Computed values

1. rock salt Al0.67Sc0.33N with Be on 2.08% of the cation sites and O on 2.08% of the anion sites, stress-free, one quasi-random Al31Sc16BeN47O cell: PBEsol (remark: the same calculation in r2SCAN+rVV10 missed its lab check) E − Ewz 34.2 meV per formula unit
2. zinc blende GaN doped with 8.33% In on the cation sites, unstressed, disorder represented by a single Ga44In4N48 quasirandom cell: PBEsol (remark: not checked against measurements) E − Ewz 11.7 meV per formula unit
3. Ga-doped rocksalt Al0.75Sc0.25N with 33.3% of the cation sites substituted, unstressed, disorder represented by a single Al20Ga16Sc12N48 quasirandom cell: r2SCAN (remark: the same calculation in r2SCAN+rVV10 missed its lab check) E − Ewz 364.5 meV per formula unit
4. GaN in the NaCl (B1) structure containing 4.17% zinc and 4.17% zirconium on the metal sites, unstressed, disorder represented by a single Ga44Zn2Zr2N48 quasirandom cell: PBEsol (remark: the same calculation in r2SCAN+rVV10 missed its lab check) E − Ewz 765.1 meV per formula unit
5. rock salt Al0.67Sc0.33N with Ti on 6.25% of the cation sites and compensating vacancies on 2.08% of the cation sites, stress-free, one quasi-random Al28Sc16Ti3N48 cell: PBEsol (remark: the same calculation in r2SCAN+rVV10 missed its lab check) E − Ewz -20.9 meV per formula unit
6. B-doped rocksalt Al0.67Sc0.33N with 2.08% of the cation sites substituted, unstressed, disorder represented by a single Al31Sc16BN48 quasirandom cell: r2SCAN (remark: the same calculation in r2SCAN+rVV10 missed its lab check) E − Ewz 155.2 meV per formula unit
7. Mg-doped rocksalt ZnO with 4.17% of the cation sites substituted, unstressed, disorder represented by a single Zn46Mg2O48 quasirandom cell: PBEsol (remark: the same calculation in r2SCAN+rVV10 missed its lab check) E − Ewz 205.5 meV per formula unit
8. layered hexagonal (held flat) ZnO with Cd on 4.17% of the cation sites, stress-free, one quasi-random Zn46Cd2O48 cell: r2SCAN (remark: not checked against measurements) E − Ewz 118.1 meV per formula unit
9. rock-salt Al0.75Sc0.25N with 12.5% Ge substitution and 4.17% compensating cation vacancies (both per cation site), unstressed, disorder represented by a single Al28Sc12Ge6N48 quasirandom cell: r2SCAN (remark: the same calculation in r2SCAN+rVV10 missed its lab check) E − Ewz 227.3 meV per formula unit
10. AlN, layered hexagonal, buckling suppressed by constraint, Sc dopant on 8.33% of cation sites, unstressed, disorder represented by a single Al44Sc4N48 quasirandom cell: r2SCAN+rVV10 (remark: not checked against measurements) E − Ewz 173.9 meV per formula unit
11. Al0.75Sc0.25N, layered hexagonal, buckling suppressed by constraint, Lu dopant on 8.33% of cation sites, unstressed, disorder represented by a single Al32Sc12Lu4N48 quasirandom cell: r2SCAN+rVV10 (remark: not checked against measurements) E − Ewz 107.9 meV per formula unit
12. Zn/Mo co-doped zinc-blende GaN (12.5% Zn and 4.17% Mo, as fractions of cation sites), unstressed, disorder represented by a single Ga40Zn6Mo2N48 quasirandom cell: HSE06 on r2SCAN+rVV10 geometries (remark: not checked against measurements) E − Ewz 10.0 meV per formula unit